α-cristobalite SiO2(101) with 4.9 single silanols per nm², band of the scissor of CH2 bonded to C and O (one mode per cell) at the reacting site after the step O-H* + SiMe3(OEt) → O-SiMe2(OEt)* + CH4, 1.6 nm² cell by r²SCAN+rVV10 (remark: not checked against measurements; the product may have lower forms) => IR intensity per cell with the field normal to the surface 0.9 km/mol
hydroxylated α-Al2O3(0001), with 15.3 bridging OH per nm², band of the bend of OH bonded to Hf (one mode per cell) at the reacting site before the step O-H* + O-Hf(OH)3* → (O)2Hf(OH)2* + H2O (earlier: HfCl4 binds at O-H and loses Cl as HCl, then H2O replaces the grafted group's Cl with OH, releasing HCl (three times)), 1.4 nm² cell by r²SCAN+rVV10 (remark: not checked against measurements; less sure, as it couples to atoms that were held) => IR intensity per cell with the field normal to the surface 5.8 km/mol
Ru(0001) with a (2×2) O adlayer at quarter-monolayer coverage in hcp hollows, band of the up-and-down vibration of H bonded to three Ru (one mode per cell) at the reacting site after the step Pt(MeCp)Me3 → C9H15Pt* + H* (Pt(MeCp)Me3 dissociates at a C-H bond of the ring's methyl), lateral cell size 1.0 nm² by rev-vdW-DF2 (remark: not checked against measurements; the product may have lower forms) => IR intensity per cell with the field normal to the surface 0.1 km/mol
bare Mo(110), band of the Mo-N stretch of N bonded to two C and two Mo (mixed with the skeletal bend at N bonded to two C and two Mo; one mode per cell) at the reacting site after the step NMe2* → MeN=CH2* + H* (earlier: NMe2 is adsorbed alone), 1.1 nm² cell by DFT (PBEsol) (remark: not checked against measurements; the product may have lower forms) => IR intensity per cell with the field normal to the surface 0.0 km/mol
clean (111) surface of aluminum, band of the rock of CH3 bonded to Si (mixed with the antisymmetric Si-C stretch of CH3 bonded to Si; the 2nd highest in wavenumber of 3 such; 2 modes per cell) at the reacting site after the step SiMe3(NMe2) → SiMe3* + NMe2*, lateral cell size 1.1 nm² by DFT (PBEsol) (remark: not checked against measurements; the product may have lower forms) => IR intensity per cell with the field normal to the surface 0.3 km/mol
(0001) face of beta-Si3N4 carrying 6.0 NH2 sites and 6.0 NH sites per nm², band of the rock of NH2 bonded to Hf (one mode per cell) at the reacting site before the step N-HfCl(NH2)2* + NH3 → N-Hf(NH2)3* + HCl (earlier: HfCl4 binds at N-H and loses Cl as HCl, then NH3 replaces the grafted group's Cl with NH2, releasing HCl (twice)), lateral cell size 1.5 nm² by DFT (PBEsol) (remark: not checked against measurements; less sure, as it couples to atoms that were held) => IR intensity per cell with the field normal to the surface 15 km/mol
clean (111) surface of rhodium, band of the rock of CH3 bonded to Al and Rh (the higher in wavenumber of 2 such; one mode per cell) at the reacting site before the step Cl* + AlMe2* → AlMe2Cl (earlier: AlMe2Cl monomer dissociates at its bond to Cl), lateral cell size 1.0 nm² by rev-vdW-DF2 (remark: not checked against measurements) => IR intensity per cell with the field normal to the surface 0.0 km/mol
clean Si0.25Ge0.75(001)-2×1, band of the bend of SiH bonded to two Ge and Si (2 modes per cell) at the reacting site after the step SiH4(g) → SiH3* + H* (at the two atoms of one dimer (bare Si and bare Si)), 2.5 nm² cell by rev-vdW-DF2 (remark: not checked against measurements; the product may have lower forms) => IR intensity per cell with the field normal to the surface 0.2 km/mol
clean Si0.75Ge0.25(001)-(2×1) surface, band of the rock of SiH2 bonded to two Si (mixed with the wag of H bonded to two Si; motion of the slab's own bonds; the higher in wavenumber of 2 such; one mode per cell) at the reacting site after the step Si2H6(g) → Si2H5* + H* (at the two atoms of one dimer (bare Si and bare Si)), lateral cell size 2.4 nm² by r²SCAN+rVV10 (remark: not checked against measurements; the product may have lower forms) => IR intensity per cell with the field normal to the surface 2.2 km/mol
Si(100)-(2×1), with one H on each dimer atom, band of the Si-H stretch of SiH bonded to three Si (6 modes per cell) at the reacting site before the step Si-H* + Ru(EtCp)(dmpd) → Si-Ru(EtCp)* + Hdmpd (dmpd = 2,4-dimethylpentadienyl), 1.2 nm² cell by rev-vdW-DF2 (remark: not checked against measurements) => IR intensity per cell with the field normal to the surface 100 km/mol
amorphous InGaZnO4 surface carrying 6.9 × 10¹⁴ OH/cm², band of the wag of CH2 bonded to C and O (mixed with the umbrella of CH3 bonded to C; 3 modes per cell) at the reacting site after the step O-H* + Si(OEt)4 → O-Si(OEt)3* + EtOH, lateral cell size 1.2 nm² by r²SCAN+rVV10 (remark: not checked against measurements; one small patch, and a learned potential made the glass; the product may have lower forms) => IR intensity per cell with the field normal to the surface 4.0 km/mol
hydroxylated monoclinic HfO2(-111) with terminal and bridging OH densities of 2.3 and 2.3 nm⁻² respectively, band of the wag of CH2 bonded to two C (one mode per cell) at the reacting site after the step O-H* + Si(nPr)Cl3 → O-Si(nPr)Cl2* + HCl, lateral cell size 1.3 nm² by r²SCAN+rVV10 (remark: not checked against measurements; the product may have lower forms) => IR intensity per cell with the field normal to the surface 1.8 km/mol
clean (111) surface of copper, band of the in-plane vibration of H bonded to three Cu (2 modes per cell) at the reacting site after the step EtSH → SEt* + H* (EtSH dissociates at a bond to H), lateral cell size 0.9 nm² by r²SCAN+rVV10 (remark: not checked against measurements; the product may have lower forms) => IR intensity per cell with the field normal to the surface 0.2 km/mol
pristine AlN(10-10), band of the Al-N stretch of N bonded to Al and two C (one mode per cell) at the reacting site after the step Hf(NMe2)4 → Hf(NMe2)3* + NMe2*, lateral cell size 0.9 nm² by HSE06-D3(BJ) (remark: not checked against measurements; this method's intensities are noisy here, and weak ones by twofold or more; the product may have lower forms; less sure, as it couples to atoms that were held) => IR intensity per cell with the field normal to the surface 3.1 km/mol
H2S-covered zinc-blende ZnS(110) (one molecule per topmost Zn, degree of dissociation into SH and H equal to 1/3), band of the wag of SH2 bonded to Zn (the lower in wavenumber of 2 such; 2 modes per cell) at the reacting site before the step S-H* + SiMe3(NMe2) → S-SiMe3* + HNMe2, lateral cell size 1.2 nm² by r²SCAN+rVV10 (remark: not checked against measurements) => IR intensity per cell with the field normal to the surface 3.0 km/mol
fluorinated wurtzite ZnO(10-10), with 11.9 F per nm², band of the antisymmetric Zn-F stretch of F bonded to three Zn (mixed with the skeletal bend at Zn bonded to four F and O; skeletal bend at Zn bonded to two F and two O; 10 modes per cell), lateral cell size 1.3 nm² by DFT (PBEsol) (remark: not checked against measurements; less sure, as it couples to atoms that were held) => IR intensity per cell with the field normal to the surface 13 km/mol
(10-10) surface of GaN with one NH2 group bonded to each outermost gallium and one hydrogen atom to each outermost nitrogen, band of the antisymmetric N-H stretch of weakly hydrogen-bonded NH2 bonded to Ga and Hf (one mode per cell) at the reacting site after the step N-H* + HfCl4 → N-HfCl3* + HCl, lateral cell size 1.0 nm² by r²SCAN+rVV10 (remark: not checked against measurements; the product may have lower forms) => IR intensity per cell with the field normal to the surface 0.5 km/mol